Computed values

r2SCAN with HSE06 band edges predicts that thulium replacing aluminum in AlN (Fm-3m) has a full width at half maximum of the emission band at 300 K for hole capture at charge -1 of 0.64 eV.

r2SCAN with HSE06 band edges gives a vacancy on the oxygen sublattice in SrBa5O6 (C2/m) (8j site at (0.24, 0.34, 0.74)) (remark: further charges may be stable) a full width at half maximum of the emission band at 300 K for hole capture at charge +1 of 0.49 eV.

r2SCAN with HSE06 band edges gives Mg on Ga's site in GaNbO4 (C2/m) an emission FWHM at 300 K for electron capture in charge state 0 of 0.74 eV.

r2SCAN with HSE06 band edges predicts that H vacancy in LiMg4Os2H13 (P63/mmc) (site 2b at 0 0 0.25) (remark: further charges may be stable) has a full width at half maximum of the emission band at 300 K for hole capture at charge 0 of 0.66 eV.

r2SCAN with HSE06 band edges gives antisite titanium on the strontium sublattice in cubic TiSrO3 (remark: further charges may be stable; The perfect crystal gains by a distortion that a defect or a carrier set off in another calculation, so it is probably unstable at 0 K, and these numbers are for the undistorted form) a full width at half maximum of the emission band at 300 K for hole capture at charge +1 of 0.61 eV.

r2SCAN+rVV10 with HSE06 band edges gives antisite samarium on the sodium sublattice in SmNa3Br6 (R-3) (on the 6c site with fractional coordinates (0, 0, 0.31)) a full width at half maximum of the emission band at 300 K for hole capture at charge +1 of 0.53 eV.

r2SCAN+rVV10 with HSE06 band edges predicts that zirconium replacing zinc in ZnTe (remark: further charges may be stable) has a full width at half maximum of the emission band at 300 K for hole capture at charge 0 of 0.22 eV.

r2SCAN with HSE06 band edges predicts that a native oxygen interstitial in Ti2BaO5 (Pnma) has a full width at half maximum of the emission band at 300 K for hole capture at charge -2 of 0.70 eV.

r2SCAN with HSE06 band edges predicts that a vacancy on the oxygen sublattice in K3B6O10Br (R3m) (Wyckoff position 3a (0, 0, 0.66)) (remark: further charges may be stable) has an emission FWHM at 300 K for electron capture in charge state +1 of 1.05 eV.

r2SCAN with HSE06 band edges gives Zr on In's site in In(SeO3)(OH) (P-1) (site 2i at 0.31 0.69 0.49) a full width at half maximum of the emission band at 300 K for hole capture at charge -1 of 0.81 eV.

r2SCAN with HSE06 band edges predicts that F on O's site in In2MoO6 (P42/mnm) (site 4f at 0.28 0.28 0) (remark: further charges may be stable; Its formation energy is below zero at every Fermi level, so either the crystal takes up this defect in bulk, or a competing phase that would limit it isn't listed) has a full width at half maximum of the emission band at 300 K for hole capture at charge 0 of 0.54 eV.

r2SCAN+rVV10 with HSE06 band edges predicts that Fe on Ge's site in Ba2GeS4 (Pnma) (remark: The perfect crystal gains by a distortion that a defect or a carrier set off in another calculation, so it is probably unstable at 0 K, and these numbers are for the undistorted form) has an emission FWHM at 300 K for electron capture in charge state 0 of 0.42 eV.

r2SCAN with HSE06 band edges gives interstitial Ca in cubic perovskite CsCaF3 (Pm-3m) a full width at half maximum of the emission band at 300 K for hole capture at charge +1 of 0.71 eV.

r2SCAN with HSE06 band edges predicts that a vacancy on the selenium sublattice in Ag2PSe3 (P212121) (Wyckoff position 4a (0.24, 0.2, 0.79)) has a full width at half maximum of the emission band at 300 K for hole capture at charge -2 of 0.32 eV.

r2SCAN with HSE06 band edges gives magnesium replacing lithium in cation-ordered rock-salt NbLi3O4 (remark: further charges may be stable) a full width at half maximum of the emission band at 300 K for hole capture at charge 0 of 0.70 eV.

r2SCAN with HSE06 band edges gives Ba vacancy in BaPdTeO6 (P312) an emission FWHM at 300 K for electron capture in charge state -1 of 0.48 eV.

r2SCAN with HSE06 band edges gives antisite selenium on the aluminum sublattice in Al3AgAs2Se2 (P-4m2) (Wyckoff 1d, x = 0, y = 0, z = 0.5) a full width at half maximum of the emission band at 300 K for hole capture at charge -1 of 0.27 eV.

DD-RSH-CAM predicts that antisite indium on the strontium sublattice in In2SrO4 (Pnma) (remark: further charges may be stable) has a full width at half maximum of the emission band at 300 K for hole capture at charge 0 of 0.62 eV.

r2SCAN with HSE06 band edges gives antisite strontium on the calcium sublattice in monoclinic WCaSr2O6 (remark: further charges may be stable) an emission FWHM at 300 K for electron capture in charge state +1 of 0.75 eV.

r2SCAN+rVV10 with HSE06 band edges gives interstitial H in CuP10 (P-1) a full width at half maximum of the emission band at 300 K for hole capture at charge -1 of 0.32 eV.

r2SCAN with HSE06 band edges predicts that lithium replacing calcium in CaAlO4B (Ccc2) (remark: further charges may be stable) has an emission FWHM at 300 K for electron capture in charge state 0 of 0.89 eV.

r2SCAN with HSE06 band edges gives Ta on Al's site in AlTaO4 (I41md) a full width at half maximum of the emission band at 300 K for hole capture at charge +1 of 0.71 eV.

r2SCAN with HSE06 band edges gives chlorine replacing oxygen in Hf3Sr2O8 (C2/m) (atomic position 4i: 0.4, 0, 0.54) (remark: further charges may be stable) a full width at half maximum of the emission band at 300 K for hole capture at charge 0 of 0.67 eV.

r2SCAN with HSE06 band edges gives a vacancy on the barium sublattice in K2NiF4-type ZrBa2O4 (remark: further charges may be stable) an emission FWHM at 300 K for electron capture in charge state -1 of 0.68 eV.

r2SCAN with HSE06 band edges predicts that nitrogen replacing oxygen in scheelite-type NbDyO4 (remark: further charges may be stable) has an emission FWHM at 300 K for electron capture in charge state 0 of 0.69 eV.

r2SCAN with HSE06 band edges predicts that a lithium interstitial defect in PdSO4 (C2/c) (remark: further charges may be stable) has a full width at half maximum of the emission band at 300 K for hole capture at charge 0 of 0.52 eV.

r2SCAN with HSE06 band edges gives fluorine replacing oxygen in Mo2Ag2O7 (P-1) (atomic position 2i: 0.17, 0.05, 0.67) (remark: further charges may be stable) a full width at half maximum of the emission band at 300 K for hole capture at charge 0 of 0.55 eV.

r2SCAN with HSE06 band edges predicts that chlorine replacing oxygen in NaYPO4F (C2/m) (atomic position 4i: 0.24, 0, 0.99) has a full width at half maximum of the emission band at 300 K for hole capture at charge -1 of 0.91 eV.

r2SCAN with HSE06 band edges gives a native scandium interstitial in WScN3 (P21/m) (remark: further charges may be stable) a full width at half maximum of the emission band at 300 K for hole capture at charge +2 of 0.34 eV.

r2SCAN with HSE06 band edges predicts that Cr on Mg's site in Li4Ca2MgSi2N6 (C2/m) (remark: further charges may be stable) has an emission FWHM at 300 K for electron capture in charge state +1 of 0.67 eV.

r2SCAN with HSE06 band edges gives oxygen replacing phosphorus in Be2GeSiP4 (I-4) an emission FWHM at 300 K for electron capture in charge state +1 of 0.34 eV.

r2SCAN+rVV10 with HSE06 band edges predicts that antisite thulium on the cesium sublattice in ZnTmCsTe3 (Cmcm) (remark: further charges may be stable) has a full width at half maximum of the emission band at 300 K for hole capture at charge +1 of 0.27 eV.